{"formula": "carobbiite (KF)", "xc": "PET-MAD, harmonic, on a structure that the potential relaxed and DFT didn't", "TO phonon wavenumber at the Brillouin zone centre [1/cm]": 204, "measured": "zone-centre TO phonon = 190 cm⁻¹ (cubic)"}
{"formula": "zinc-blende GaAs", "sg": "F-43m", "xc": "r²SCAN0", "TO phonon wavenumber at the Brillouin zone centre [1/cm]": 275, "measured": "zone-centre TO phonon = 269 cm⁻¹ (300 K, Raman)"}
{"formula": "spinel CdCr2O4", "xc": "r²SCAN+D4", "remark": "the highest polar mode's", "TO phonon wavenumber at the Brillouin zone centre [1/cm]": 605}
{"formula": "α-CsCl", "sg": "Pm-3m", "xc": "revTPSS", "TO phonon wavenumber at the Brillouin zone centre [1/cm]": 87.4, "measured": "zone-centre TO phonon = 99 cm⁻¹ (infrared reflectivity oscillator fit)"}